DFT results

[r2SCAN+rVV10] Ag2CrVSe4 in Cm: energy of formation = -0.6 eV/atom
[r2SCAN] ordered Rb0.5Li0.5O in Pnma: energy of formation = -1.4 eV/atom
[HSE06] MgGe2O5 in Cmcm: energy of formation = -1.9 eV/atom
[r2SCAN] V2O3 in P2/c: energy of formation = -2.6 eV/atom; vs lab value: V2O3 (hexagonal, R-3c): formation enthalpy = -1218.8 kJ/mol (298 K)
[r2SCAN] Mg2Ir5AlB2 in P4/mbm: energy of formation = -0.7 eV/atom
[r2SCANh] Ag8Cu7InAl16S32 in Cm: energy of formation = -0.9 eV/atom
[r2SCAN] ErBO3 in R-3c: energy of formation = -3.4 eV/atom
[r2SCAN+rVV10] CuPt-ordered InGaP2 in R3m: energy of formation = -0.4 eV/atom
[r2SCAN] LiSrAs in P-6m2: energy of formation = -1.1 eV/atom
[r2SCAN+U] Ba2In2O5 in Pbam: energy of formation = -2.4 eV/atom
[r2SCAN+rVV10] AlGeSe in R-3m: energy of formation = -0.6 eV/atom
[r2SCAN+rVV10] AlSe in P6_3/mmc: energy of formation = -0.8 eV/atom
[HSE06+D3] LiCu2PSe4 in I-4: energy of formation = -0.4 eV/atom
[HSE06] Sc6MoO12 in R-3: energy of formation = -3.3 eV/atom
[r2SCAN+rVV10] Na5Bi6Te12 in P2/m: energy of formation = -0.6 eV/atom
[HSE06] Sr2CoSi2O7 in P-42_1m: energy of formation = -2.9 eV/atom
[r2SCAN+rVV10] SiO2 in C2: energy of formation = -3.0 eV/atom; vs lab value: SiO2 (phase not stated): formation enthalpy = -910.9 kJ/mol (298 K)
[r2SCAN] Ba10CuB5N12 in P4_2/mnm: energy of formation = -1.1 eV/atom
[r2SCAN+rVV10] InAlS3 in P31c: energy of formation = -1.0 eV/atom
[r2SCAN+rVV10] CdBe4Te5 in I-4: energy of formation = -0.4 eV/atom
[r2SCAN] Bi7Ta3O18 in P1: energy of formation = -2.0 eV/atom
[r2SCAN+rVV10] Rb2LiNbTe4 in Fddd: energy of formation = -0.9 eV/atom
[r2SCAN+rVV10] Ra4In7AlTe16 in Pm: energy of formation = -0.9 eV/atom
[r2SCAN+rVV10] GdIn10GaGe6Te36 in P1: energy of formation = -0.2 eV/atom